First-principles data

With DFT (PBEsol), we obtain for a neutral Ta vacancy defect (14-fold site) in orthorhombic Cu1 Ru4 Ta3 (space group Pmmm) (32-atom cell, from the pure elements) a formation energy of 3.11 eV.
With DFT (PBEsol), we obtain for a neutral Se vacancy in Sc2BiSe (space group R3m) (28-atom cell, from the pure elements) a formation energy of 4.32 eV.
Calculations on a neutral Cu-on-Ga antisite defect in tetragonal Al1 Cu1 Ga4 Te8 (space group P-42m) (28-atom cell, from the pure elements) with r2SCAN meta-GGA yield a formation energy of 1.13 eV.
Calculations on a neutral Ga vacancy defect (site 3 of 4) in monoclinic As4 Ga4 Hg1 S1 (space group Cm) (30-atom cell, from the pure elements) with DFT (PBEsol) yield a formation energy of 3.24 eV.
With MACE-MPA-0 (machine-learned potential), we obtain for a neutral Sr-on-Zn antisite defect in tetragonal Pt1 Sr1 Zn1 (space group P4/nmm) (24-atom cell, from the pure elements) a formation energy of 0.90 eV.
With HSE06 hybrid DFT, we obtain for a neutral Te-on-Cd antisite defect (site 4 of 6) in trigonal Cd2 S1 Te1 (space group P3m1) (36-atom cell, from the pure elements) a formation energy of 2.56 eV.
Calculations on a neutral Te vacancy (next to 2 Be and 2 Zn) in BeZn6S4Te3 (space group Cm) (28-atom cell, from the pure elements) with r2SCAN+D3(BJ) yield a formation energy of 3.53 eV.
Calculations on a neutral Au vacancy (site 1 of 2) in AuI (space group C2/m) (32-atom cell, I-rich) with r2SCAN+D3(BJ) (remark: doubtful: it relaxed to a cell whose proportions differ from the given one's by over 8%) yield a formation energy of -0.26 eV.
Calculations on a neutral Li interstitial defect in monoclinic Ge1 O5 Sr1 Zr1 (space group C2/c) (32-atom cell, from the pure elements) with MACE-MPA-0 (machine-learned potential) yield a formation energy of -0.84 eV.
Calculations on the neutral Ba self-interstitial in tetragonal Ba2 Cd1 F2 Se2 (space group P-4m2) (28-atom cell, from the pure elements) with HSE06 hybrid DFT (remark: doubtful: it includes the strain energy of another functional's geometry) yield a formation energy of 0.30 eV.
With PET-OMat-S (machine-learned potential), we obtain for a neutral Ni vacancy defect (next to 2 Co, 3 Ni and 6 Si) in orthorhombic Co3 Ni3 Si4 (space group Pmm2) (30-atom cell, from the pure elements) a formation energy of 1.46 eV.
With MACE-MPA-0 (machine-learned potential), we obtain for a neutral Au vacancy defect (4-fold site) in tetragonal Au3 Ga1 La2 Zn4 (space group P-4m2) (30-atom cell, from the pure elements) a formation energy of 1.24 eV.
With r2SCAN meta-GGA, we obtain for a neutral Zn-on-Ti antisite defect in tetragonal Pd4 Ti4 Zn1 (space group I4/mmm) (27-atom cell, from the pure elements) a formation energy of 0.02 eV.
Calculations on a neutral Al-on-Ti antisite defect (site 1 of 2) in rhombohedral Al4 C6 Ti3 (space group R-3m) (52-atom cell, from the pure elements) with PET-OMAD-S (machine-learned potential) yield a formation energy of 2.97 eV.
Calculations on a neutral Sn vacancy defect (6-fold site) in shandite Co3Sn2S2 (28-atom cell, from the pure elements) with MACE-MPA-0 (machine-learned potential) yield a formation energy of 1.74 eV.
Calculations on a neutral In vacancy defect (next to 1 Al, 4 In and 7 Mg) in orthorhombic Al1 In6 Mg5 (space group Immm) (36-atom cell, from the pure elements) with r2SCAN meta-GGA yield a formation energy of 0.73 eV.
Calculations on a neutral Mg vacancy defect (site 1 of 3) in trigonal Cd2 Mg3 Se6 Zn1 (space group P3m1) (48-atom cell, from the pure elements) with r2SCAN meta-GGA yield a formation energy of 5.34 eV.
Calculations on a neutral S vacancy defect (site 3 of 3) in trigonal Cd8 S3 Se5 (space group P3m1) (48-atom cell, from the pure elements) with DFT-LDA (remark: doubtful: it includes the strain energy of another functional's geometry) yield a formation energy of 3.29 eV.
With HSE06 hybrid DFT, we obtain for a neutral Zn-on-Sn antisite (site 3 of 3) in Sr2Cu3ZnSn4 (space group P-4m2) (30-atom cell, from the pure elements) (remark: doubtful: it includes the strain energy of another functional's geometry) a formation energy of 0.74 eV.
With DFT (PBEsol), we obtain for a neutral Y vacancy defect in trigonal Ba1 P2 Pt2 Y1 (space group P-3m1) (24-atom cell, from the pure elements) a formation energy of 5.26 eV.
Calculations on a neutral Pt vacancy defect in rhombohedral B1 Ba2 Pt6 Sb1 (space group R-3m) (30-atom cell, from the pure elements) with HSE06 hybrid DFT (remark: doubtful: it includes the strain energy of another functional's geometry) yield a formation energy of 0.87 eV.
Calculations on a neutral Al vacancy (next to 2 As and 2 P) in Al4PAs2Sb (space group Amm2) (32-atom cell, from the pure elements) with r2SCAN meta-GGA yield a formation energy of 4.52 eV.
Calculations on a neutral Nb vacancy defect in cubic Cl6 Nb1 Rb2 (space group Fm-3m) (36-atom cell, from the pure elements) with r2SCAN meta-GGA yield a formation energy of 6.37 eV.
Calculations on a neutral As vacancy defect in monoclinic As1 Bi3 S3 (space group P21/m) (28-atom cell, from the pure elements) with HSE06 hybrid DFT (remark: doubtful: it includes the strain energy of another functional's geometry) yield a formation energy of 1.50 eV.